DFT results

SevenNet-0 (machine-learned potential) gives rhombohedral MgPtO2 in R-3m, no. 166 (under uniaxial strain of +3% in the [11-20] direction) an energy relative to the unstrained structure of 1.181 meV per atom and an applied uniaxial stress (σ > 0 for tension) of 0.977 GPa.
PET-OMat-S (machine-learned potential) predicts that rhombohedral MgSc4CdAl2 in R-3m, no. 166 (-2% (10-10) biaxial strain) has an energy relative to the unstrained structure of 7.281 meV per atom and an average of the two in-plane principal stresses (tension taken as positive) of -2.863 GPa.
GFN1-xTB (tight binding) predicts that rutile (TiO2) ([001] axis strained by +3%, remaining dimensions unchanged) has an energy relative to the unstrained structure of 7.551 meV per atom and an applied uniaxial stress (σ > 0 for tension) of 8.293 GPa.
PET-OMat-S+D3(BJ) (machine-learned potential) gives orthorhombic IF3 in Cmc21, no. 36 (+3% shear deformation between [001] and [010]) an energy relative to the unstrained structure of 0.446 meV per atom and a τ of 0.253 GPa.
MEAM (force field) gives tetragonal Mn2Fe2CoNi3 in P4mm, no. 99 (+3% (001) biaxial strain) an energy relative to the unstrained structure of 13.90 meV per atom and an average of the two in-plane principal stresses (tension taken as positive) of 5.778 GPa.
rigid-ion Morse (force field) predicts that hexagonal MgZn2O3 in P63mc, no. 186 (under uniaxial strain of +1.6% in the [1-100] direction) has an energy relative to the unstrained structure of 0.874 meV per atom and an applied uniaxial stress (σ > 0 for tension) of 1.505 GPa.
SevenNet-l3i5 (machine-learned potential) predicts that monoclinic HgZn5Se6 in Pm, no. 6 (-1% (001) biaxial strain) has an energy relative to the unstrained structure of 1.520 meV per atom and an average of the two in-plane principal stresses (tension taken as positive) of -0.995 GPa.
GGA-PBE predicts that CeRu2Si2 in I4/mmm (-0.5% biaxial strain in the (001) plane) has an energy relative to the unstrained structure of 0.889 meV per atom and an average of the two in-plane principal stresses (tension taken as positive) of -1.466 GPa.